DFT results

At the r2SCAN+rVV10 level, perovskite CaTiO3 with 4 Sr for Ca and 4 Zr for Ti in 8 formula units (one quasi-random cell, stress-free, space group P1) (remark: not checked against measurements) shows a mean bond length of Zr of 2.076 Å, a shortest bond of Zr of 2.006 Å, an effective coordination number of Zr of 5.9, a largest displacement of Zr from its ideal site of 0.13 Å and a largest displacement of O from its ideal site of 0.66 Å.